First-principles data

Co2Si3P (space group P-4m2) by DFT-r2SCAN → V/N 12 A^3/atom